Simulation summary

r2SCAN+rVV10 predicts that Hg3GeO2F6 (#164) has a valence-band hole effective mass within the ab plane of 3.2 m₀ and a hole effective mass along c of 10 m₀.
r²SCAN gives intermetallic AgZn4Al (#15) (remark: metallic, and in good metals electrons carry most of the heat) a K/G of 2.16, a longitudinal elastic wave velocity (vl) of 3.98 km s⁻¹, a vt of 2.13 km s⁻¹, an average acoustic velocity of 2.38 km s⁻¹, a Debye temp. of 284 K and a minimum lattice contribution to the thermal conductivity of 0.74 W m-1 K-1.
r²SCAN gives Hf6CO (#163) a formation enthalpy of -0.99 eV/atom.
r2SCAN+U predicts that RaVOF4 (Fdd2) has a mean Bader basin volume V_Bader of Ra of 27.1 Å3, a mean Bader basin volume V_Bader of V of 7.1 Å3, a mean Bader basin volume V_Bader of O of 15.6 Å3 and a mean Bader basin volume V_Bader of F of 13.9 Å3.
r²SCAN gives CaYAu2 (P4/mmm) a hyperbolic window width of 0.00 eV and an average interband ε₂ between 800 and 2500 nm of 14.
r²SCAN predicts that Ca2Fe2Si2N (C2/m) has a 44 component of the elastic stiffness tensor in Voigt notation of 75.4 GPa, a 55 component of the elastic stiffness tensor in Voigt notation of 61.2 GPa, a 66 component of the elastic stiffness tensor in Voigt notation of 66.6 GPa, a 15 component of the elastic stiffness tensor in Voigt notation of 10.1 GPa, a 25 component of the elastic stiffness tensor in Voigt notation of 5.1 GPa and a 35 component of the elastic stiffness tensor in Voigt notation of -9.6 GPa.
r²SCAN predicts that Pb2AuNpO8 (C2/m) has a Pb 6s contribution to N(EF) in states per eV per Pb atom of 0.25, a Pb 6p contribution to N(EF) in states per eV per Pb atom of 0.017, an Au 5d contribution to N(EF) in states per eV per Au atom of 0.15, a Np 6d contribution to N(EF) in states per eV per Np atom of 0.021, a Np 5f contribution to N(EF) in states per eV per Np atom of 0.33 and an O 2p contribution to N(EF) in states per eV per O atom of 0.084.
r²SCAN predicts that CsAg2Ca2F7 (cesium silver calcium fluoride) (#139) has a Cs 5p orbital occupancy per atom of 5.9, a centre of gravity of the occupied Cs 5p states with respect to the top of the valence band of -6.89 eV, an Ag 4d orbital occupancy per atom of 9.9, a centre of gravity of the occupied Ag 4d states with respect to the top of the valence band of -1.30 eV, a F 2p orbital occupancy per atom of 5.8 and a centre of gravity of the occupied F 2p states with respect to the top of the valence band of -3.45 eV.